We ran r2SCAN+rVV10 on HfF4 on an amorphous SiO2 surface with an Si-CH3 density of 4.1 nm⁻² (coverage 0.69 × 10¹⁴ cm⁻², molecular state) (remark: one small patch, and a learned potential made the glass) and found that its shortest bond from adsorbate Hf to surface O is 2.40 Å and its largest change in Hf-F bond length on adsorption is 0.058 Å. We ran r2SCAN+rVV10 on Hf(OiPr)4 adsorbed on TiN(111), with a full layer of O in the places of the next N (coverage 0.68 × 10¹⁴ cm⁻², molecular state) (remark: an idealized termination; at best metastable, as a reacted form is lower in r2SCAN+rVV10; a bond of the surface opens) and found that its shortest bond from adsorbate Hf to surface O is 2.60 Å, its shortest bond from adsorbate O to surface Ti is 1.89 Å, its largest change in Hf-O bond length on adsorption is 0.225 Å, its largest change in C-O bond length on adsorption is 0.071 Å and its largest change in C-C bond length on adsorption is -0.010 Å.